Calculated properties

Formula	Case	Theory	Remark	Vacuum level at the polarization's positive face minus that at its negative face [eV]
free-standing ZrO2 slab (parent phase: polar orthorhombic Pca21, orientation: (001), cation layers: 6)	polar axis c, with 1 HF taken up on each face per 27 Å² cell, faces named by its polarization as cut	PBEsol on r2SCAN+rVV10 geometries	not checked against measurements; the film left that phase as it relaxed, and what it became depends on the search; sensitive to the arrangement of H	-0.19
free-standing Hf0.5Zr0.5O2 slab (parent phase: polar orthorhombic Pca21, orientation: (011), cation layers: 8)	polar axis c, Hf and Zr in alternate planes, with 1 × (NH2⁻ added on the positive face and H⁺ added on the negative face) per 37 Å² cell	r2SCAN on r2SCAN+rVV10 geometries	not checked against measurements; sensitive to the arrangement of H	0.94
free-standing HfO2 slab (parent phase: polar orthorhombic Pca21, orientation: (101), cation layers: 8)	polar axis c, with 1 NH3 taken up on each face per 36 Å² cell	LDA on r2SCAN+rVV10 geometries	not checked against measurements; it may have no barrier to the lower form; sensitive to the arrangement of H; only metastable	-1.99